{"compound": "ScCa2O3(0 0 1) slab", "space_group": "Immm, no. 71", "system": "14.8 Å film", "method": "hybrid DFT (HSE06)", "calculated bandgap energy [eV]": 0.0}
{"compound": "NiIrScMg(1 1 0) slab", "space_group": "F-43m, no. 216", "system": "6.6 Å film", "method": "r2SCAN+rVV10", "electronic density of states near the Fermi level (within about 0.2 eV) [states/eV per atom]": 0.485}
{"compound": "Co6IrTi", "space_group": "P4/mmm, no. 123", "system": "neutral vacant Co site (next to 8 Co and 4 Ir), 32-atom cell, from the pure elements", "method": "DFT (r2SCAN)", "remark": "doubtful", "defect formation enthalpy ΔHf [eV]": 1.6}
{"compound": "GaAuMg2Sr", "space_group": "I4mm, no. 107", "method": "DFT-PBEsol", "electronic density of states near the Fermi level (within about 0.4 eV) [states/eV per atom]": 0.577}
{"compound": "GaInSe3(0 1 0) slab", "space_group": "Cc, no. 9", "system": "17.9 Å film", "method": "DFT-PBEsol", "VBM depth below vacuum [eV]": 5.8}
{"compound": "CoNi4", "space_group": "R-3m", "method": "SevenNet-0 (machine-learned potential)", "incompressibility [GPa]": 201}
{"compound": "CoHf2Ge2(1 0 0) slab", "space_group": "P4/mbm, no. 127", "system": "9.3 Å film", "method": "hybrid DFT (HSE06)", "calculated bandgap energy [eV]": 0.0}
{"compound": "ordered Rb0.2K0.8F", "space_group": "C2/m, no. 12", "method": "DFT-PBEsol", "E_f [eV atom⁻¹]": -2.7}
{"compound": "Ca2Rh", "space_group": "Fm-3m", "system": "(111) surface, 11.8 Å film", "method": "DFT-PBEsol", "WF [eV]": 2.7}
{"compound": "Zn4Mg2S3Se3", "space_group": "Cm, no. 8", "system": "neutral vacant Zn site (site 4 of 4), 24-atom cell", "method": "DFT (r2SCAN)", "remark": "doubtful: the moment doesn't fit the electron count, so bands are partly filled on this k-mesh", "total magnetization of the cell [Bohr magnetons]": 1.229, "maximum site-projected spin moment [Bohr magnetons]": 0.212}
{"compound": "PtPd6Ag", "space_group": "Fm-3m", "method": "vdW-DF-C09", "electronic density of states near the Fermi level (within about 0.4 eV) [states/eV per atom]": 1.348}
{"compound": "SnPt2La5", "space_group": "Fmmm, no. 69", "system": "neutral vacant La site (site 1 of 3), 32-atom cell, from the pure elements", "method": "r2SCAN+SOC", "remark": "doubtful: it includes the strain energy of another functional's geometry", "defect formation enthalpy ΔHf [eV]": 1.1}